Calculated properties

RPBE//r2SCAN+rVV10 run on F-covered InP(110) at a coverage of 20.4 F atoms/nm², starting from the clean surface, 1.47 nm^2 surface supercell (remark: a rebuilt layer, which a real surface needn't reach; r2SCAN+rVV10 missed its lab check on level shifts) finished: ΔE_vac vs. the unmodified surface (referenced to the potential deep in the slab) = 1.04 eV
DD-r2SCAN run on m-hafnium(IV) oxide, S–Sr complex (SO–SrHf), lowest-energy structure taken separately for each charge (remark: not checked against measurements) finished: minimum principal component of the elastic dipole tensor for q = 0 (positive = expansive) = 10.8 eV, median of the three elastic dipole tensor eigenvalues for the defect with charge 0 (positive when the crystal tends to expand) = 24.3 eV, P1 in the 0 charge state (elastic dipole principal values ordered P1 ≥ P2 ≥ P3, positive for dilatation of the crystal) = 31.9 eV
r2SCAN+rVV10 run on polar o-HfO2 with 6.25% of the cations replaced by Er and 1.56% of the O sites left vacant as compensation, biaxially strained (-2%) (111) film, single Hf30Er2O63 SQS, coherent polarization reversal by exchange of the polar and nonpolar spacer layers (remark: not checked against measurements) finished: transition-state energy for polarization switching, relative to the initial polar state = 60.5 meV per formula unit, energy offset of the reversed-polarization state from the starting state, without dopant migration = 16.4 meV per formula unit, Ps along c (ΔP/2) = 53.5 μC/cm², spontaneous polarization Ps perpendicular to the film plane = 31.9 μC/cm²
G0W0@ωB97X-D3(BJ)//ωB97X-D3(BJ) run on gaseous Mo(O2CH), name: (formato)molybdenum (remark: not checked against measurements) finished: electron binding energy of occupied level 7, numbered downward from the highest with degenerate levels taken together = 11.8 eV, electron binding energy of occupied level 8, numbered downward from the highest with degenerate levels taken together = 14.8 eV, electron binding energy of occupied level 9, numbered downward from the highest with degenerate levels taken together = 15.6 eV, electron binding energy of occupied level 10, numbered downward from the highest with degenerate levels taken together = 16.6 eV, electron binding energy of occupied level 11, numbered downward from the highest with degenerate levels taken together = 19.8 eV, electron binding energy of occupied level 12, numbered downward from the highest with degenerate levels taken together = 30.0 eV
LC-ωPBE-D3(BJ)/SMD//B3LYP-D4 run on the aqueous cleavage of the Si-Si bond of SiH2(SiH3)-SiH3 (a cluster model of silicon) by water, 4 further explicit waters, in pure water, an alternative to the lowest path found, direct path with no adduct (remark: this method missed its lab check) finished: maximum Gibbs energy rise from the reactants or any minimum to a later transition state at 25 °C = 138.3 kJ mol⁻¹
HSE run on Al8SbAs7 [F-43m], S on Sb's site, an ordered alloy (remark: this method missed its lab check) finished: highest stable charge state = 1 e, q_min (lowest stable charge state) = 0.00 e
RPBE//rev-vdW-DF2 run on reaction Rh(MeCp)(chd)* → Rh(cyclo[CH2CHCHCHCHCH])(MeCp)* + H* on Rh(211) precovered with 7.9 NH per nm², 1.78 nm² cell, chd: 1,3-cyclohexadiene (remark: the barrier may be too low, as DFT didn't follow the whole path; it binds differently on the clean surface; the clean surface's value is doubtful) finished: transition-state destabilization relative to the clean surface, both energies referenced to the gas (positive = less stable) = 4.82 eV
LC-ωPBE-D3(BJ)/SMD//B3LYP-D4 run on hydrolytic cleavage of the aluminum–nitrogen bond of the AlN model compound Al(OH)2(H2O)-NHAl(OH)2(H2O) facilitated by aqueous NH3, 3 extra explicit H2O, [etchant] = 1 M, hydrolysis pathway (remark: this method missed its lab check; the metal has fewer neighbors than in many solids, so may react far more easily than its film; the metal may hold too few waters; ωB97M-V's barriers on metals are below measured ones; forms with a further bridge, which can be much lower, were left out) finished: log10 k (Eyring, per bond, k in s⁻¹, 25 °C, 1 M etchant) = 3.7
r2SCAN+rVV10 run on bare GaSb(110) slab, etch step *Ga + *SbH2 + HBr(g) → *Ga-Br + SbH3(g) (HBr turning SbH2 into SbH3; once the site has reacted with 2 HBr), supercell cross-section 1.58 nm² (remark: the saddle covers only a later part of the step) finished: zero-point energy term ΔZPE in the reaction barrier from the adsorbed state = -0.05 eV, zero-point vibrational energy (ZPVE) contribution to the transition state energy relative to isolated reactants = -0.05 eV
RPBE ΔSCF on r2SCAN+rVV10 geometries run on bare, unpassivated (001) surface of the C54 polymorph of TiSi2, F atom (bonded to Ti of the surface) of reacted CF2 (split into CF (on Si and Ti) and F (on Ti)), coverage = 0.64/nm2 (remark: its lab check passed, but had no case like this; the thin slab distorts; the surface is metastable, as it has a lower form; other products may be lower) finished: F 1s core-level binding energy (CLBE, Fermi-level reference, aligned to one measured peak) = 683.74 eV
r2SCAN ΔSCF on HSE06 geometries run on epitaxial Al0.25Ga0.75N constrained to the in-plane lattice of its GaN(0001) substrate, Ga atom (bonded to 3 N at 1.94 Å; 2.0 Å from the defect's centre; 4.2 Å into the Al0.25Ga0.75N from the interface at the Ga face (0001) of GaN) at an N vacancy (charge +1; 3.5 Å into the Al0.25Ga0.75N from the interface at the Ga face (0001) of GaN) in a stack (remark: atoms' shifts narrowly missed their lab check; one small model of the interface; the alloy is an ordered stand-in; includes this model's interface dipole) finished: Ga 2p core-level shift relative to the mean binding energy inside defect-free GaN = 0.61 eV
RPBE run on wolfram (W), Au-vacancy complex (AuW–VW), at the global minimum of its migration energy profile (remark: the same calculation in PBEsol missed its lab check) finished: lowest principal value of the force dipole tensor (positive when it dilates the crystal) = -11.3 eV, intermediate eigenvalue of the elastic dipole tensor (positive for lattice expansion) = -6.8 eV, elastic dipole tensor, max. principal value (> 0 for expansion) = -6.8 eV
optB86b-vdW on r2SCAN geometries run on iridium monosilicide (IrSi) [Pnma, #62], W interstitial defect (W_i) (remark: not checked against measurements) finished: heat of solution of W from bulk tungsten = 3.24 eV
ωB97X-D3(BJ) run on the reactant complex of the gas-phase abstraction Cu(P(CH3)3)(acac) + NH2 → Cu(CH3C(O)CHC(CH2)O)(P(CH3)3) + NH3, doublet; acac: acetylacetonate finished: C–H distance (bond broken in the reaction) = 1.10 Å, Mayer bond order of the reaction's scissile C–H bond = 0.96, r_N–H (bond formed during the reaction) = 5.00 Å, Mayer bond order for the nitrogen–hydrogen bond established in the course of the reaction = 0.00
r2SCAN+rVV10//rev-vdW-DF2 run on reaction MoH2Cp2* → MoH2(Cp)* + (Cp)* on Mo(321) precovered with 1.8 (Cp) per nm², cell cross-section 1.67 nm^2 (remark: the same calculation in rev-vdW-DF2 missed its lab check on clean surfaces' barriers; an adsorbate's ring lies on the surface, and has nearly left its metal; an adsorbed state may be short-lived; it may split as it lands; the barrier may be far too high, as the path may not begin at the reactant's lowest pose) finished: activation energy from the adsorbed reactant = 0.51 eV
GGA-PBEsol run on copper dialuminide (CuAl2) [I4/mcm, #140], randomly distributed substitutional Co on Cu sites, 11.9 defects per 100 lattice sites, i.e. 36% of the Cu sublattice finished: typical nearest-neighbour Co–Co separation = 3.61 Å, typical distance d(Co–Cu) to the closest Cu atom = 2.40 Å, typical distance d(Co–Al) to the closest Al atom = 2.44 Å, typical nearest-neighbour Cu–Cu separation = 2.36 Å, typical distance d(Cu–Al) to the closest Al atom = 2.51 Å, typical nearest-neighbour Al–Al separation = 2.72 Å
HSE run on C [Fd-3m], Ag on C's site, charge -2, spin 1/2, about Cs symmetry, nucleus: C with 3 C at 1.48 to 1.49 Å and 1 Ag at 1.91 Å, with the most spin finished: smallest-magnitude principal component of the carbon-13 HFC tensor = 25.8 MHz, ¹³C hyperfine tensor eigenvalue with the second-largest absolute value = 25.9 MHz, ¹³C hyperfine principal value Azz (largest in magnitude) = 160 MHz, core-polarization contribution to the ¹³C isotropic hyperfine coupling constant = -54.5 MHz
r2SCAN+rVV10 run on α-cristobalite SiO2(101) with 4.9 Q3 silanols (single Si-OH) per nm², reaction O-Zr(NEtMe)3* + O3 → O-Zr(NEtMe)2(NMeCHMe-OOOH)* (oxidant's insertion; following O-H* + Zr(NEtMe)4 → O-Zr(NEtMe)3* + HNEtMe; the grafted Zr is bonded to one O and one OH of the surface), periodic surface cell, 1.63 nm² (remark: not checked against measurements) finished: E_rxn (product vs. separated reactants) = -2.41 eV
r2SCAN on r2SCAN+rVV10 geometries run on Al2O3 (amorphous, bare surface), F atom (in F5W; bonded to W, and to Al of the surface; F-W 2.12 Å, F-surface Al 1.78 Å) of reacted WF6 (split into F5W (on Al and O) and F (on Al)), coverage = 0.90/nm2 (remark: one small patch, and a learned potential made the glass; other products may be lower; less sure, as electrons probably drifted into a level that the hole pulls down) finished: Bader charge on F in the core-hole state, including the charge of the hole = -0.02 e, adsorbate's uptake of Bader electrons in response to core ionisation (overstates the charge transfer) = 0.20
HSE06 on r2SCAN geometries run on amorphous In-Zn-O with In:Zn = 1:1, Zn atom (bonded to 4 O; 2.99 Å from the defect) at an O vacancy (charge 0; the missing O was bonded to 2 In and 2 Zn; nearest metals In at 1.4 Å, Zn at 1.7 Å, In at 2.6 Å, Zn at 2.7 Å and Zn at 3.0 Å) (remark: such values missed their lab check; a learned potential made the glass; it may ionize in a larger cell) finished: nuclear quadrupole coupling constant C_Q of ⁶⁷Zn = 19.1 MHz
PBEsol on r2SCAN+rVV10 geometries run on polar o-phase (Pca21) Hf0.5Zr0.5O2 (111) layer between two grounded Ir (111) contacts, 6 cation planes thick, ordered alloy, fcc Ir strained to fit the film, abrupt single-domain model, polarization counted from cubic fluorite, with 1/2 H added for each outermost cation at its top interface, at the bottom electrode (remark: the same calculation in r2SCAN+rVV10 missed its lab check; includes any change in the interface's bonding) finished: ferroelectric modulation of the electron barrier height (polarisation away from minus towards the electrode) = -0.17 eV
r2SCAN on r2SCAN+rVV10 geometries run on clean (010) surface of β-Ga2O3, surface O atom (bonded to H and 2 Ga; level with the adsorbate-free surface's top heavy atom) beside reacted HF (split into F (on Ga) and H (on O)), coverage = 0.73/nm2 (remark: the surface is metastable, as it has a lower form; other products may be lower) finished: ground-state Bader charge of O = -1.31 e, Bader charge on O in the core-hole state, including the charge of the hole = -0.80 e
r2SCAN+rVV10//rev-vdW-DF2 run on adsorbed SiH2I on tetragonal WSi2(112) (Si termination, 18.5 W/nm² preadsorbed), cell cross-section 1.24 nm^2 (remark: the same calculation in rev-vdW-DF2 missed its lab check on clean surfaces; an adsorbed state may be short-lived; the layer is metastable) finished: energy of formation from SiH4(g), HI(g) and H2(g) = -4.51 eV
r²SCAN run on elemental silicon (Si), Au–Te complex (AuSi–TeSi), lowest-energy structure taken separately for each charge finished: ΔV_rel (q = -1, EF = EV) = 16.1 Å^3, relaxation volume (charge state -1, electron reservoir at the CBM) = 18.9 Å^3, ∂E^f/∂ε_biax, (001) plane, tensile ε > 0, q = -1, EF = VBM = -123 meV/%, strain sensitivity of the defect formation energy under [110] uniaxial tensile stress, signed minimum over orientations (q = -1, Fermi level at VBM) = -63 meV/%, maximum strain derivative of the defect formation energy over orientations, uniaxial tension along [110], charge state -1, Fermi level at the VBM = -53 meV/%
PW6B95-D3(BJ)//ωB97X-D3(BJ) run on the gas-phase protolysis Rh(EtCp)(cod) + CH3OH → Rh(CH3O)(cod) + EtCpH, EtCpH: 1-ethylcyclopentadiene, cod: 1,5-cyclooctadiene (remark: the same calculation in ωB97M-V missed its lab check on activation energies; the saddle lies below the separated products) finished: enthalpy barrier at 298 K with respect to the free reactants on the singlet potential energy surface = 109.2 kJ mol⁻¹
r2SCAN-D4/SMD//B3LYP-D4 run on Si-Si bond oxidation by H2O2 with F⁻ ions in aqueous solution, SiH2F-SiH3 cluster model of silicon, 3 more explicit waters, c(etchant) = 1 mol/L, etchant preassembled, oxidation in multiple steps (remark: this method missed its lab check) finished: overall free-energy barrier ΔG‡ (25 °C, largest climb from the reactants or any earlier minimum, even an off-pathway one) = 40.3 kJ mol⁻¹, per-bond log10 TST rate (rate in s⁻¹) for 1 M preassociated etchant at T = 25 °C = 5.7
r2SCAN+rVV10 run on polar o-ZrO2 with 6.25% of the cations replaced by Nd and 1.56% of the O sites left vacant as compensation, biaxially strained (0%) (111) film, single Zr30Nd2O63 SQS, coherent polarization reversal by exchange of the polar and nonpolar spacer layers finished: average displacement of the anions with respect to the cations = 0.515 Å, effective charge of an anion over its travel = -1.97 e
HSE run on Si dangling bond (backed by two Si and one Ge) with added H near the interface of nitrided SiO2 on Si0.75Ge0.25(110) strained to Si, located in Si0.75Ge0.25, interface 2 at a distance of 1.0 Å (remark: one site in one model) finished: net magnetic moment (spin only) in charge state 0 = 0.00 Bohr magnetons
TASK run on Al vacancy near the interface of pseudomorphic Al0.5Ga0.5N on GaN(0001), 6.0 Å inside Al0.5Ga0.5N, measured from interface 2 with the N-polar (000-1) face of GaN, bonded to 4 N (remark: one site in one model; the same calculation in HSE06 missed its lab check) finished: U_eff (q = -1) = 0.47 eV, U_eff (q = -2) = 0.28 eV
PBEsol on rescaled r2SCAN geometries run on ScAl [Pm-3m, #221], sulfur trapped by the scandium vacancy, S coordinated by 7 Sc and 3 Al, one Al displaced from its lattice site onto the Sc sublattice (remark: not checked against measurements) finished: Eb of interstitial S to the vacancy (no ZPE, Eb > 0 for attraction) = 0.84 eV, Eb(S–vacancy) for interstitial S (positive = bound, incl. r²SCAN ZPE) = 0.87 eV
HSE06 on r2SCAN geometries run on Ge [Fd-3m], Mn on Ge's site at the 90° Shockley partial, Burgers vector 1/6⟨112⟩, line along ⟨110⟩, glide plane (111), core structure: glide set, with the double-period reconstruction, one defect per 16.1 Å of line (remark: the same calculation in r2SCAN missed its lab check in Si; an electronic state is unsure) finished: binding energy to the dislocation (positive = attractive) for a mid-gap Fermi level, charge state -1 at the core and -2 in the bulk = 1.03 eV, Eb to the dislocation (q = -1, Eb > 0 attractive) = 1.09 eV
r²SCAN run on AlN, layered hexagonal, buckling suppressed by constraint, Zr dopant on 6.25% and compensating V_cation on 2.08% of cation sites, epitaxially strained to the (0001) plane of the wurtzite phase at -2% biaxial strain, single Al44Zr3N48 SQS (remark: not checked against measurements) finished: energy relative to the wurtzite film = 474.7 meV per formula unit